1. orthorhombic perovskite CrCaO₃: r2SCAN+U, under hydrostatic pressure bulk modulus under hydrostatic pressure 194 GPa
2. TeS2 (space group R-3m): r2SCAN+D3, under hydrostatic pressure bulk modulus under hydrostatic pressure 26 GPa
3. trigonal CaSiTeO₆ (space group P312): r2SCAN, under hydrostatic pressure bulk modulus under hydrostatic pressure 117 GPa